- tetragonal scheelite VBiO4, vanadium-site rhenium, 1 in 4: DFT-r2SCAN (remark: doubtful: it includes the strain energy of another functional's geometry) substitution energy 4.85 eV
- HgCdMgTe3 in Cm, (010) surface plane, 6.9 Å film: DFT-HSE06 mean distance to the nearest neighbour 2.770 Å, distance between the film's outermost nuclei 5.060 Å, shortest distance between two atoms 2.736 Å
- InAl2NP2 in I-4m2, neutral Li interstitial, 30-atom cell, from the pure elements: DFT-HSE06 (remark: doubtful: it includes the strain energy of another functional's geometry) defect formation energy 0.19 eV
- FeLa2LiO6 in R-3, iron-site tungsten, 1 in 4: DFT-r2SCAN (remark: not the ground state) lattice constant a 5.483 Å, lattice constant c 13.24 Å, mean distance from the doped site to its 6 nearest neighbours 1.910 Å, change in volume per atom 2.497 %
- Zr2HfScN4 in P2/m, neutral carbon interstitial, 32-atom cell, from the pure elements: r2SCAN+SOC (remark: doubtful: it includes the strain energy of another functional's geometry) defect formation energy 4.39 eV
- MoTaS2Se2 in P2/m, two-dimensional crystal, 2 layers: rev-vdW-DF2 density of states within about 0.2 eV of the Fermi level 0.590 states/eV per atom
- Ta3Mo2 in I4/mmm, neutral Mo vacancy, 25-atom cell: DFT-HSE06 density of states within about 0.4 eV of the Fermi level 0.773 states/eV per atom
- GaYGe in P3m1, neutral vacant yttrium site, 24-atom cell, from the pure elements: DFT-HSE06 (remark: doubtful: it includes the strain energy of another functional's geometry) defect formation energy 3.15 eV
- Al9In2GeAs2Sb10 in P3m1, middle pair: r2SCAN+D3(BJ) (remark: doubtful: the moment doesn't fit the electron count, so bands are partly filled on this k-mesh) theoretical gap between filled and empty levels 0.000 eV
- MoZr2B6 in P6/mmm, (10-10) surface plane, 18.6 Å film: r2SCAN+SOC work function 4.13 eV
- KB2TaO6 in Pmn21, oxygen-site nitrogen (site 2 of 4), 1 in 24: DD-r2SCANH theoretical gap between filled and empty levels 4.297 eV, net spin moment of the cell 1 μB, largest spin moment on one atom 0.708 μB
- RhBaSbO6 in P312, rhodium-site platinum, 1 in 6: Hartree-Fock (remark: doubtful: the cells may be in different spin or electronic states, so their differences needn't come from the stated change) largest spin moment on one atom 1.565 μB
- Nb2Sr2O7 in C2/m, (110) surface plane, 16.9 Å film: DFT-PBEsol surface energy 0.57 J/m2
- Ti2Si3C5 in Cm: DFT-HSE06 theoretical band gap 2.02 eV
- NiCoW2 in C2/m, (010) surface plane, 5.5 Å film: DFT-PBEsol net moment 0.15 μB/atom
- K2RbOCl in P4/mbm: DFT-r2SCAN mean electron mass 0.42 m_e
- SnZnTi2 in P4/mmm, tin-site antimony, 1 in 8: DFT-HSE06 density of states within about 0.4 eV of the Fermi level 0.499 states/eV per atom
- SnCu2BeTe4 in I-4, tellurium-site arsenic, 1 in 16: DFT-HSE06 (remark: doubtful: it includes the strain energy of another functional's geometry) substitution energy 1.05 eV
- Zn3SrBa3F14 in P31m: DFT-r2SCAN energy of mixing from Sr4Zn3F14 and Ba4Zn3F14 in the P-62m structure -9.341 meV/atom
- BiCu4Ag in F-43m, silver-site platinum, 1 in 4: MS-B86bl (remark: doubtful) density of states within about 0.4 eV of the Fermi level 0.291 states/eV per atom
- CuTbGe in P63mc, (11-20) surface plane, 4.2 Å film: DFT-PBEsol theoretical band gap 0.00 eV
- SrSn2Te3 in P-3m1, (11-20) surface, 11.3 Å film: DFT (LDA) (remark: doubtful: it includes the strain energy of another functional's geometry) surface energy 0.54 J/m2
- SnSi4 in C2/m, Bi substituting for Sn, 16.7% Bi: DFT (LDA) theoretical gap between filled and empty levels 0.000 eV
- MgZrRhAl in F-43m, Si substituting for Al, 1 in 8: DFT-r2SCAN substitution energy 0.83 eV
- rock-salt CaO in Fm-3m, oxygen-site bromine, 1 in 16: DFT-r2SCAN substitution energy 6.12 eV
- MgZn2Se3 in I-4m2, neutral Mg vacancy, 30-atom cell: DFT-r2SCAN net spin moment of the cell 1.996 μB, largest spin moment on one atom 0.236 μB
- AgPd3Ca2 in P63/mmc, neutral vacant silver site, 36-atom cell: TPSS density of states within about 0.4 eV of the Fermi level 0.412 states/eV per atom
- Pt2Si in P31m: DFT-PBEsol density of states within about 0.4 eV of the Fermi level 0.219 states/eV per atom
- Cu2Sn3, (0001) film, about 13 Å thick: MVS work function 4.42 eV
- Ga2Ni8Sb in C2/m, (001) surface plane, 16.4 Å film: DFT-r2SCAN mean distance to the nearest neighbour 2.431 Å, distance between the film's outermost nuclei 15.54 Å, shortest distance between two atoms 2.399 Å
- AlSc5Mg4 in P4/mmm, (110) surface plane, 9.9 Å film: HISS (remark: doubtful: it includes the strain energy of another functional's geometry) surface energy 1.26 J/m2
- Zn6La2Ge3 in P-62m, (10-10) surface plane, 13.2 Å film: DFT-HSE06 work function 3.13 eV